At the r2SCAN+rVV10 on rev-vdW-DF2 geometries level, an ordered monolayer of the phosphonic acid C8H19O3P (R-PO(OH)2 → RPO3H* + ½ H2, R = octyl) on pristine Al(111) (packing density 4.84 molecules/nm², 1 per supercell) (remark: not checked against measurements) shows a substrate work function before coating of 4.21 eV.
According to optB88-vdW on rev-vdW-DF2 geometries, an ordered monolayer of the alkyne C12H5F17 (R-C≡CH → RCC* + ½ H2, R = 1H,1H,2H,2H-perfluorodecyl) on pristine Cu(100) (packing density 2.63 molecules/nm², 1 per supercell) (remark: not checked against measurements; noisy by about 0.05 eV) has a substrate work function before coating of 4.83 eV.